Task: estimate the DD-RSH-CAM result for NiPt<sub>2</sub>Hf<sub>3</sub>Si<sub>3</sub> (P3m1).
Answer: calculated band gap 1.01 eV